r2SCAN+U gives YCrF5 (P21/c) an elastic stiffness C46 of -1.6 GPa.
r²SCAN gives Hf5TaN6 (C2/m) an elastic stiffness C44 of 208 GPa, an elastic stiffness C55 of 202 GPa, an elastic stiffness C66 of 151 GPa, an elastic stiffness C15 of -69.3 GPa, an elastic stiffness C25 of 57.3 GPa and an elastic stiffness C35 of 0.7 GPa.
r²SCAN gives MoRh3Ga2 (P4/mmm) an elastic stiffness C11 of 401 GPa, an elastic stiffness C12 of 119 GPa, an elastic stiffness C13 of 208 GPa, an elastic stiffness C33 of 288 GPa, an elastic stiffness C44 of 133 GPa and an elastic stiffness C66 of 97.6 GPa.
r2SCAN+rVV10 predicts that C12H6Br4 (C2/c) has an elastic stiffness C46 of 1.2 GPa.